Formula, Space group, Method, Remark, Result
NiPtCo, P3m1, SevenNet-0 (machine-learned potential), -, elastic stiffness constant C44 67.84 GPa; ν_H 0.360
TiSnSi8C10, R3m, DFT-PBE, doubtful, elastic stiffness constant C44 89.60 GPa; ν_H 0.224; aggregate compressional wave velocity V_P 9.894 km/s; shear sound speed (polycrystalline) 5.899 km/s; Debye temperature from elastic wave velocities 865.9 K